Calculated properties

| compound | case | theory | remark | result |
|---|---|---|---|---|
| amorphous Ga-Zn mixed oxide with a molar Ga-to-Zn ratio of 1:2 | Zn atom (bonded to 4 O; to 5 O without the defect; 2.65 Å from the defect) at interstitial H (charge -1; as a hydroxyl; nearest metals Zn at 2.4 Å, Zn at 2.6 Å, Zn at 2.6 Å, Zn at 2.6 Å and Zn at 2.7 Å) | r²SCAN | such values missed their lab check; a learned potential made the glass; metals trap two of the electrons, and in HSE06 such forms are almost never as stable as charge +1; includes a lasting rearrangement of the glass | ⁶⁷Zn quadrupole coupling constant (C_Q) 24.2 MHz; electric field gradient asymmetry parameter 0.89 |
| amorphous In-Zn oxide (In:Zn = 1:5) | Zn atom (with a share of the trapped electrons; neighbours O at 1.93, 2.00 and 2.05 Å; nearest metal Zn at 2.59 Å; 1.72 Å from the defect) at an O vacancy (charge 0; the missing O was bonded to 1 In and 3 Zn; nearest metals Zn at 1.7 Å, Zn at 1.7 Å, Zn at 1.7 Å, In at 2.5 Å and In at 3.4 Å) | HSE06 on r2SCAN geometries | such values missed their lab check; a learned potential made the glass | ⁶⁷Zn quadrupole coupling constant (C_Q) 17.1 MHz; electric field gradient asymmetry parameter 0.67 |
| amorphous Ga-Zn mixed oxide with a molar Ga-to-Zn ratio of 1:5 | Zn atom (bonded to 4 O; 3.14 Å from the defect) at an O vacancy holding one H (charge +1; as H on metal; the missing O was bonded to 4 Zn; nearest metals Zn at 1.8 Å, Zn at 1.9 Å, Zn at 2.6 Å, Zn at 2.7 Å and Zn at 3.1 Å) | r²SCAN | such values missed their lab check; a learned potential made the glass | ⁶⁷Zn quadrupole coupling constant (C_Q) 28.8 MHz; electric field gradient asymmetry parameter 0.58 |
| In-Ga-Zn oxide (amorphous, 2:1:1 metal atomic ratio) | Zn atom (bonded to 4 O; 2.63 Å from the defect) at interstitial H (charge -1; as a hydroxyl; nearest metals Zn at 2.6 Å, Ga at 2.7 Å, In at 2.7 Å, In at 2.7 Å and Zn at 3.1 Å) | r²SCAN | such values missed their lab check; a learned potential made the glass; it may ionize in a larger cell; metals trap two of the electrons, and in HSE06 such forms are almost never as stable as charge +1 | ⁶⁷Zn quadrupole coupling constant (C_Q) 12.6 MHz; electric field gradient asymmetry parameter 0.82 |
| amorphous In-Zn mixed oxide with a molar In-to-Zn ratio of 1:2 | Zn atom (bonded to 5 O; 2.62 Å from the defect) at interstitial H (charge +1; as a hydroxyl; nearest metals Zn at 2.5 Å, In at 2.6 Å, Zn at 2.6 Å, Zn at 2.6 Å and In at 3.0 Å) | HSE06 on r2SCAN geometries | such values missed their lab check; a learned potential made the glass; includes a lasting rearrangement of the glass | ⁶⁷Zn quadrupole coupling constant (C_Q) 16.6 MHz |
| In-Ga-Zn oxide (amorphous, 1:1:4 metal atomic ratio) | Zn atom (bonded to 4 O; 3.70 Å from the defect) at an O vacancy (charge 0; the missing O was bonded to 2 Ga and 2 Zn; nearest metals Ga at 1.5 Å, Ga at 1.6 Å, Zn at 2.5 Å, Zn at 2.8 Å and Zn at 3.3 Å) | LAK on r2SCAN geometries | such values missed their lab check; a learned potential made the glass; includes a lasting rearrangement of the glass | ⁶⁷Zn quadrupole coupling constant (C_Q) 14.9 MHz |
| In-Ga-Zn oxide (amorphous, 1:3:6 metal atomic ratio) | Zn atom (bonded to 4 O; 3.47 Å from the defect) at interstitial H (charge -1; as a hydroxyl; nearest metals Zn at 2.5 Å, Ga at 2.5 Å, Zn at 2.5 Å, Ga at 2.7 Å and Zn at 3.0 Å) | LAK on r2SCAN geometries | such values missed their lab check; a learned potential made the glass; metals trap two of the electrons, and in HSE06 such forms are almost never as stable as charge +1; includes a lasting rearrangement of the glass | ⁶⁷Zn quadrupole coupling constant (C_Q) 28.3 MHz |
| In-Ga-Zn oxide (amorphous, 2:3:1 metal atomic ratio) | Zn atom (bonded to 6 O; to 5 O without the defect; 2.23 Å from the defect) at an O vacancy (charge +2; the missing O was bonded to 1 In, 2 Ga and 1 Zn; nearest metals In at 2.0 Å, Ga at 2.0 Å, Zn at 2.2 Å, Ga at 2.4 Å and Ga at 3.4 Å) | r²SCAN | such values missed their lab check; a learned potential made the glass; includes a lasting rearrangement of the glass; the sign means little, as η is near 1 | ⁶⁷Zn quadrupole coupling constant (C_Q) 11.4 MHz; electric field gradient asymmetry parameter 0.98 |
| amorphous In-Zn mixed oxide with a molar In-to-Zn ratio of 1:1 | Zn atom (bonded to 4 O at 1.91 to 2.16 Å), sample 7, generated by quenching, no defect introduced | r²SCAN | such values missed their lab check; a learned potential made the glass | ⁶⁷Zn quadrupole coupling constant (C_Q) 24.7 MHz; electric field gradient asymmetry parameter 0.73 |
| amorphous In-Zn mixed oxide with a molar In-to-Zn ratio of 5:1 | Zn atom (bonded to 5 O; 3.00 Å from the defect) at an O vacancy (charge +2; the missing O was bonded to 2 In and 1 Zn; nearest metals Zn at 2.3 Å, In at 2.3 Å, In at 2.5 Å, Zn at 3.0 Å and Zn at 3.1 Å) | HSE06 on r2SCAN geometries | such values missed their lab check; a learned potential made the glass | ⁶⁷Zn quadrupole coupling constant (C_Q) -18.2 MHz |
| In-Ga-Zn oxide (amorphous, 2:1:3 metal atomic ratio) | Zn atom (bonded to 4 O; 3.67 Å from the defect) at an O vacancy (charge 0; the missing O was bonded to 1 In, 1 Ga and 2 Zn; nearest metals Zn at 1.6 Å, Zn at 1.6 Å, In at 2.0 Å, Ga at 2.3 Å and Zn at 3.3 Å) | r²SCAN | such values missed their lab check; a learned potential made the glass | ⁶⁷Zn quadrupole coupling constant (C_Q) 20.1 MHz; electric field gradient asymmetry parameter 0.54 |
| amorphous In-Ga-Zn oxide (In:Ga:Zn = 5:1:6) | Zn atom (bonded to 5 O; to 4 O without the defect; 3.78 Å from the defect) at interstitial H (charge -1; as a hydroxyl; nearest metals Zn at 2.3 Å, Zn at 2.6 Å, In at 2.7 Å, In at 2.9 Å and In at 2.9 Å) | r²SCAN | such values missed their lab check; a learned potential made the glass; it may ionize in a larger cell; metals trap two of the electrons, and in HSE06 such forms are almost never as stable as charge +1; includes a lasting rearrangement of the glass; the sign means little, as η is near 1 | ⁶⁷Zn quadrupole coupling constant (C_Q) 18.4 MHz; electric field gradient asymmetry parameter 0.91 |